At the HSE level, MnAu2Ag6 (100) [C2/m] (11.7 Å film) shows a net magnetization of 0.50 μ_B/atom.

At the HSE level, Si3GeC4 [Amm2] shows a hole effective mass (harmonic mean over directions) of 0.756 m0 and an excess enthalpy over a mechanical mixture of P42/mnm SiC and P42/mnm GeC of 10.77 meV per atom.

According to GFN1-xTB (tight binding), TiPt2S5Se [P3m1] has a computed energy of the lowest unoccupied state relative to the highest occupied state of 0.104 eV.

According to GAM, the (10-11) surface of Pt2PdSi4 [R-3m] (9.9 Å film) has a work function Φ of 4.79 eV.

According to r²SCAN, AgTaSe2S [Cmc21] has an excess enthalpy over a mechanical mixture of Cmcm AgTaS3 and Cmcm AgTaSe3 of 8.745 meV per atom.

According to HSE, a (010) film of Ti4In (about 8 Å thick ({001} on the underlying tetragonal axes)) has a computed band gap of 0.00 eV.

At the rev-vdW-DF2 level, PtNb2Se6 [C2/m] shows a computed band gap of 0.00 eV.

According to WC, Y2CF2 (11-20) [P-3m1] (9.1 Å film) has an ionisation energy of 2.53 eV.

According to GGA-PBEsol, TiPtO4 (100) [I41md] (9.7 Å film) has an E_surf of 1.21 J/m².

According to GGA-PBEsol, ScAu4Zn2Al [R-3m] has a mean density of states in a window of roughly ±0.4 eV centred on E_F of 0.367 states/eV per atom.

According to LAK, In2Ga3AlP6 [Pm] has a computed widest band gap in the vicinity of the Fermi level of 2.062 eV and a computed energy of the lowest unoccupied state relative to the highest occupied state of 2.062 eV.

According to HSE, a two-dimensional crystal of tungsten diselenide has a conduction band minimum below the vacuum level of 3.50 eV.

According to GGA-PBEsol, SrMg5S6 [C2/m] has a formation energy from the elements of -1.56 eV/atom.

At the PET-OMat-S (machine-learned potential) level, a neutral native Rh interstitial in CaMg8Rh4 [C2/m] (26-atom cell, from the pure elements) shows an E_form of -0.01 eV.

According to HSE12s, Mg5Se4Te (100) [I-4m2] (4.3 Å film) (remark: doubtful: it includes the strain energy of another functional's geometry) has an E_surf of 0.39 J/m².

According to mBEEF, Ba5P4 (001) [Cmce] (4.2 Å film) (remark: doubtful: it includes the strain energy of another functional's geometry) has an E_surf of 0.45 J/m².